Computed values

SevenNet-l3i5 (machine-learned potential) run on trigonal Cd₂Hg₂Se₃Te (space group P3m1, no. 156) finished: mean atomic volume = 32.0 Å³ per atom
HISS run on Hf3Nb5Ru4 (space group I4/mmm) finished: density of states N(E) averaged over approximately EF ± 0.4 eV = 0.361 states/eV per atom, mixing energy relative to Hf₂Ru and Nb₂Ru in the P4/mmm structure = 43.74 meV/atom
LDA run on rhombohedral Ag₃SSe₃Ta (space group R3m, no. 160) finished: calculated band gap = 1.39 eV
r2SCAN run on tetragonal BaCdIn₃ (space group I4̄m2, no. 119), uniaxially strained by -2% along [100] finished: mean atomic volume = 29.1 Å³ per atom